Calculations on TlMn2Br6 (P-31m) with HSE06 yield a maximum absolute site-projected moment within Mn spheres of 4.50 μB. Calculations on potassium iridium oxide (KIrO₃) (Pn3̄) with HSE06 yield a maximum absolute site-projected moment within Ir spheres of 0.78 μB and a maximum absolute site-projected moment within O spheres of 0.23 μB. Calculations on zinc iron tin fluoride (ZnFeSnF₆) (C2) with HSE06 yield a maximum absolute site-projected moment within Fe spheres of 3.43 μB. With HSE06, we obtain for potassium nickel oxide (K₃Ni₂O₄) (P2₁/m) a maximum absolute site-projected moment within Ni spheres of 0.80 μB and a maximum absolute site-projected moment within O spheres of 0.10 μB. Calculations on cesium actinium molybdenum oxide (CsAcMo₂O₇) (P4/mmm) with HSE06 yield a maximum absolute site-projected moment within Mo spheres of 0.39 μB. With HSE06, we obtain for Sr2CrF6 (P42/mnm) a maximum absolute site-projected moment within Cr spheres of 3.19 μB. Calculations on V₂O₅H₂ (C2/m) with HSE06 yield a maximum absolute site-projected moment within V spheres of 0.78 μB. Calculations on rubidium lead manganese bromide (Rb₃PbMn₂Br₉) (P3̄m1) with HSE06 yield a maximum absolute site-projected moment within Mn spheres of 4.51 μB.